Simulation summary

Q: What does r²SCAN+rVV10 give for the reaction Ru(tmm)(CO)3 → Ru(tmm)(CO)2* + CO* (Ru(tmm)(CO)3 = tricarbonyl(trimethylenemethane)ruthenium) at a full inhibitor layer of 1-hexene (bound by BuCHCH2 → C6H11* + ½ H2; 2.7 per nm²) on bare (111) face of copper (lateral cell area: 1.48 nm²) (remark: the inhibitors move aside, over an unknown barrier)?
A: The reacting Ru···C separation at the transition state is 2.55 angstrom, the reacting Ru···Cu separation at the transition state is 2.72 angstrom and the reacting C···Cu separation at the transition state is 1.86 angstrom.